clean Ge(111) 2×2 surface with Ge adatoms, reaction GeH3C4H9(g) → GeH2C4H9* + H* (dissociative adsorption; GeH2C4H9 goes to the Ge adatom and H to the Ge rest atom) at an adatom and the nearest rest atom (bare Ge and bare Ge), A = 1.66 nm² per surface cell
functional: r2SCAN+rVV10
TS distance between the two Ge atoms that become bonded: 2.84 angstrom
transition-state interatomic distance of the H–Ge bond made in the reaction: 1.82 angstrom
d(Ge–H) at the TS (bond cleaved): 1.81 angstrom
lower bound on the imaginary vibrational wavenumber of the transition state: 642 cm-1